Q: What does rev-vdW-DF2 give for the band of the antisymmetric deformation of SiH3 bonded to Ge (4 modes per cell) at the reacting site after the step Si2H6(g) → SiH3* + SiH3* (at the two atoms of one dimer (bare Ge and bare Ge)) on otherwise H-covered Ge(001)-2×1 (2.6 nm² cell) (remark: not checked against measurements; the product may have lower forms)?
A: The IR intensity per cell from the dynamic dipole normal to the surface is 9.5 km/mol.

Q: What does r2SCAN+rVV10 give for the band of the Si-Si stretch of SiH3 bonded to Si (one mode per cell) at the reacting site after the step Si2H6(g) → Si2H5* + H* (at the two atoms of one dimer (bare Si and bare Ge)) on Si (001) (2×1 phase, H-capped elsewhere) (cell covering 2.4 square nanometres) (remark: not checked against measurements; this method's intensities are noisy on Si and Ge, and weak ones by twofold or more; the product may have lower forms)?
A: The IR intensity per cell from the dynamic dipole normal to the surface is 0.7 km/mol.

Q: What does DFT (PBEsol) give for the band of the Al-O stretch of O bonded to two Al and Hf (mixed with the skeletal bend at Al bonded to six O; one mode per cell) at the reacting site after the step HfCl4 → HfCl3* + Cl* on adsorbate-free (0001) surface of the α polymorph of Al2O3 (cell covering 1.4 square nanometres) (remark: not checked against measurements; the product may have lower forms; less sure, as it couples to atoms that were held)?
A: The IR intensity per cell from the dynamic dipole normal to the surface is 50 km/mol.

Q: What does r2SCAN+rVV10 give for the band of the bend of OH bonded to two Hf (the lower in wavenumber of 2 such; 2 modes per cell) at the reacting site before the step OH* + EtSH → SEt* + H2O on hydroxyl-terminated monoclinic HfO2(-111) with 2.3 terminal and 2.3 bridged OH per nm² (cell covering 1.3 square nanometres) (remark: not checked against measurements)?
A: The IR intensity per cell from the dynamic dipole normal to the surface is 59 km/mol.

Task: estimate the DFT (PBEsol) result for the band of the rock of CH3 bonded to N (the 3rd highest in wavenumber of 4 such; one mode per cell) at the reacting site after the step O-H* + O-Hf(C5H5)(NMe2)2* → (O)2Hf(C5H5)(NMe2)* + HNMe2 (earlier: HfCp(NMe2)3 binds at O-H and loses NMe2 as HNMe2) on amorphous SiO2 surface with 4.1 OH groups per nm² (cell covering 1.5 square nanometres) (remark: not checked against measurements; one small patch, and a learned potential made the glass; the product may have lower forms).
Answer: IR intensity per cell from the dynamic dipole normal to the surface 0.2 km/mol

Task: estimate the DFT (PBEsol) result for the band of the free N-H stretch of weakly hydrogen-bonded NH2 bonded to Si (one mode per cell) at the reacting site after the step N-HfCl3* + NH3 → N-HfCl2(NH2)* + HCl (earlier: HfCl4 binds at N-H and loses Cl as HCl) on β-Si3N4(0001) with surface densities of 6.0 nm⁻² for NH2 and 6.0 nm⁻² for NH (cell covering 1.5 square nanometres) (remark: not checked against measurements; the product may have lower forms).
Answer: IR intensity per cell from the dynamic dipole normal to the surface 1.8 km/mol